Simulation summary

Compound, Space group, System, Method, Remark, Result
trigonal Ba3 Hf2 O9 Zr1, No. 164, -, MACE-MPA-0 (machine-learned potential), -, elastic stiffness coefficient c44 98.66 GPa
chalcopyrite CuAlS2, I-42d, -, PBE+D3(BJ), -, E_form -0.88 eV atom⁻¹
Mg2Cd2TeSe3, R3m, -, PBE, -, effective mass of electrons 0.11 mₑ
hexagonal Al1 B7 N8, No. 187, -, PBE+D3(BJ), -, volume 9.9 Å³/atom
calcite-type aluminium orthoborate, -, -, PBEsol, -, calculated energy band gap 5.76 eV
hexagonal Hf1 P1 Sb1 Ti1, No. 187, ordered P3m1 structure with 5% unlike-atom pairs, WC, -, N(E) within ~0.4 eV of E_F 0.374 states/eV per atom
TiSi2GeO8, P-1, on the lattice of SnSi2GeO8, PBEsol, -, m_h* (harmonic average over directions) 1.499 mₑ
mercury(I) molybdate, -, 2D slab, r2SCAN, -, ionization energy 7.26 eV
rhombohedral Ge1 O6 Sn1 Zn2, No. 146, (0001)-plane biaxial strain: -2.4%, rigid-ion Morse (force field), -, volume 10.1 Å³/atom
Co3Pt3Ni2, Pmm2, -, EAM (force field), -, "modulus of rigidity (Hill average) 57.14 GPa; E_Hill 157.1 GPa; Poisson's ratio (Hill) 0.375; speed of sound (longitudinal, polycrystalline) 4.375 km s⁻¹; transverse elastic wave velocity in the polycrystal 1.957 km s⁻¹; θ_D from elastic constants 285.2 K"
trigonal Al1 In3 P4, No. 156, -, RPBE, -, volume 25.9 Å³/atom
orthorhombic Mn1 O4 Sr1 Tm1, No. 60, -, PBE+U, -, volume 13.0 Å³/atom
rhombohedral F1 P1 Sb1 Tl1, No. 160, -1.5% [1-100] uniaxial strain, rev-vdW-DF2, -, "energy difference ΔE with respect to the unstrained lattice 0.687 meV/atom; σ (uniaxial, tension positive) -0.651 GPa"
In5AlP4As2, Cm, -, PBEsol, -, lowest optical phonon frequency at Γ (imaginary shown as negative) 49.59 cm⁻¹
trigonal Si5 Sn1, No. 156, -, GFN1-xTB (tight binding), without LO-TO splitting, highest-frequency Γ mode without LO–TO splitting 468 cm⁻¹
CaH2O2, P-3m1, -1.5% biaxial strain in the (0001) plane, PET-OMat-S+D3(BJ) (machine-learned potential), -, energy difference ΔE with respect to the unstrained lattice 1.928 meV/atom; average in-plane stress (σ_xx + σ_yy)/2 (tensile > 0) -2.005 GPa